Calculated properties

Formula; System; Method; Remark; net Bader charge of the adsorbate [e]; Adsorption-induced work function change [eV]; Highest-frequency harmonic mode of the adsorbate [cm^-1]
Si2H6 adsorbed on Mo(321) precovered with 3.6 N(CH3)2 per nm²; 1.11 nm² cell; rev-vdW-DF2; "an adsorbed state may be short-lived; only a state on top of the layer, and a chemisorbed one may have been missed; it may split as it lands"; 0.00; 0.08; 2163
CH3CH2O adsorbed on the MeCp-precovered Rh(111) surface (1.9 MeCp/nm²); surface cell area 1.57 nm²; rev-vdW-DF2; -; -0.46; -0.13; 3004
CH2OH on Ir(111) in the presence of preadsorbed acac (3.1 ligands/nm²); 1.61 nm² cell, acac: acetylacetonate; rev-vdW-DF2; "the layer has a lower arrangement that the search missed; the search may have missed a lower arrangement of the layer"; -0.09; 0.20; 3373